{"compound": "Zr3N2S", "space_group": "P63/mmc", "system": "Se substituting for S, 1 in 6", "method": "LDA", "remark": "doubtful: it includes the strain energy of another functional's geometry", "substitution energy [eV]": 1.22}
{"compound": "CaNiAl", "space_group": "Pbcm", "system": "(010) surface, 7.5 Å film", "method": "PBEsol", "vacuum work function [eV]": 3.10}
{"compound": "NiIn3", "space_group": "P42/mnm", "system": "(100) slab, thickness t = 10.1 Å", "method": "GAM", "remark": "doubtful: it includes the strain energy of another functional's geometry", "γ_surf [J/m²]": 0.63}
{"compound": "U2Pd2In", "space_group": "P4/mbm", "system": "(100) slab, thickness t = 7.5 Å", "method": "SOGGA", "net spin moment [μB per atom]": 0.07}
{"compound": "Heusler MnCu2In", "system": "(110) slab, thickness t = 8.6 Å", "method": "r²SCAN+rVV10", "net spin moment [μB per atom]": 1.06}
{"compound": "CuInSTe", "space_group": "Cc", "system": "Sb_Te, site fraction 1/8", "method": "HSE06", "calculated largest eigenvalue gap in the neighborhood of the Fermi level [eV]": 0.752, "calculated HOMO-LUMO gap [eV]": 0.000}
{"compound": "Ag2HgSnS3Te", "space_group": "Cm", "method": "PBEsol", "remark": "without LO-TO splitting", "highest phonon wavenumber at q = 0 (without LO–TO splitting) [cm-1]": 321}
{"compound": "SrPd2ZnAl", "space_group": "I-4m2", "system": "(100) slab, thickness t = 8.3 Å", "method": "rev-vdW-DF2", "mean density of states in a window of roughly ±0.2 eV centred on E_F [states/eV per atom]": 0.488}